First-principles data

DD-r2SCAN run on beta-Si₃N₄, O–O complex (Oᵢ–O(N)), 3-fold Si-coordinated N site, mean distance 1.74 Å, total magnetic moment 1 μB for q = -2 and 0 μB for q = -3 (remark: one charge is never the lowest (negative U); such values missed their lab check) finished: vertical photoionization energy (electron release from charge -3) = 3.59 eV, vertical emission energy if radiative (hole capture at charge -3) = 3.36 eV
PBEsol ΔSCF on r2SCAN geometries run on monoclinic HfO₂ in P2₁/c, S–In complex (S(O)–In(Hf)), charge -1, on the O site with 3 Hf at 2.04 to 2.14 Å, atom: In with 5 O at 2.08 to 2.35 Å and 1 S at 2.32 Å, part of the defect (remark: such values missed their lab check, which had only other elements) finished: core-level In 3d binding-energy shift (relative to In on Hf's site at charge -1) = -0.05 eV
RPBE ΔSCF on r2SCAN+rVV10 geometries run on clean TiN(100), N atom (in C2H6N; bonded to 2 C, and to Ti of the surface) of the adsorbed product of the step SiH(NMe2)3 → SiH(NMe2)2* + NMe2*, at a coverage of 0.86/nm² (remark: not checked against measurements; the program warned about the relaxation's electronic state; the product may have lower forms) finished: core-level N 1s binding-energy shift (relative to N bonded to 2 C and Si in gaseous SiH(NMe2)3, after adding the adsorbate-free surface's work function) = -3.30 eV
HSE06 at r2SCAN's lattice run on 4H-SiC in P63mc, S on C's site next to interstitial N, 4H polytype, charge -1, Cs symmetry, local vibrational mode: the only one finished: harmonic wavenumber = 1042 cm-1